Cd3 Ge2 Pt3 in Pmm2, same cell size and shape as Pt3Cd3In2 / GGA-PBEsol / mean NN distance 2.784 Å / average Ge-site bond length (12 nearest neighbors) 2.957 Å
Bi1 Sb3 Se6, atomically thin sheet, +1.5% equibiaxial in-plane strain / GGA-PBEsol / mean NN distance 2.811 Å / z_max − z_min of the atomic positions 6.793 Å / shortest center-to-vertex distance in the Sb coordination polyhedron 2.722 Å / distance from Sb to its farthest first-shell neighbor 3.066 Å
Br2 Cs1 Rb1 in P4/mmm, same cell size and shape as CsRbCl2 / GGA-PBEsol / mean NN distance 3.456 Å / average Br-site bond length (8 nearest neighbors) 3.456 Å
Al3 As1 P2 in P3m1, shear strain of +2.25% between the [11-20] and [1-100] directions / GGA-PBEsol / mean NN distance 2.380 Å / shortest center-to-vertex distance in the As coordination polyhedron 2.418 Å / distance from As to its farthest first-shell neighbor 2.454 Å
Ge1 O8 Zr3 in I-42m, (001) biaxial strain, ε∥ = +2.4%, ε⊥ = 0 / GGA-PBEsol / mean NN distance 1.972 Å / shortest center-to-vertex distance in the O coordination polyhedron 1.804 Å / distance from O to its farthest first-shell neighbor 2.188 Å
As2 Co1 Ni1 Si2 in R3m, shear strain of +3.6% between the [1-100] and [11-20] directions / GGA-PBE / mean NN distance 2.384 Å / shortest center-to-vertex distance in the Si coordination polyhedron 2.336 Å / distance from Si to its farthest first-shell neighbor 2.917 Å
Au1 Ge2 Sb1 Te5 in P3m1, (0001) biaxial strain, ε∥ = +2%, ε⊥ = 0 / GGA-PBE / mean NN distance 2.975 Å / shortest center-to-vertex distance in the Au coordination polyhedron 2.816 Å / distance from Au to its farthest first-shell neighbor 3.054 Å
niobium pentoxide in Pmm2, (010) biaxial strain, ε∥ = +1%, ε⊥ = 0 / GGA-PBEsol / mean NN distance 1.924 Å / shortest center-to-vertex distance in the Nb coordination polyhedron 1.884 Å / distance from Nb to its farthest first-shell neighbor 2.296 Å
LaAuO2 in R-3m, on the lattice of LaAgO2 / GGA-PBE (remark: doubtful) / mean NN distance 2.154 Å / average Au-site bond length (2 nearest neighbors) 2.056 Å
TiTaS2Te2, sheet, +2% biaxial strain in its plane / GGA-PBEsol / mean NN distance 2.550 Å / z_max − z_min of the atomic positions 3.732 Å / shortest center-to-vertex distance in the Ta coordination polyhedron 2.463 Å / distance from Ta to its farthest first-shell neighbor 2.463 Å
Cd1 Sn1 Te3 in R3m, +4.5% uniaxial deformation along [1-100], cell otherwise fixed / GGA-PBE / mean NN distance 2.981 Å / shortest center-to-vertex distance in the Cd coordination polyhedron 2.910 Å / distance from Cd to its farthest first-shell neighbor 3.962 Å
Nb2 S2 Se1 Te1 in P3m1, same cell size and shape as Mo2S2SeTe / PBE+D3(BJ) / mean NN distance 2.556 Å / average Nb-site bond length (6 nearest neighbors) 2.582 Å